{"compound": "reaction of [Hf(OH)₆]²⁻ with C₉H₇NO in water to give [Hf(C₉H₆NO)(OH)₅]²⁻ and H₂O", "system": "ligand, in any protonation state: 8-hydroxyquinolinate", "method": "ωB97M-V/C-PCM//B3LYP-D4 with no outer waters", "remark": "not checked against measurements, and ωB97M-V/SMD's mean absolute error on binding constants is 9.3 log units", "log_10 K (25 °C)": 2.5}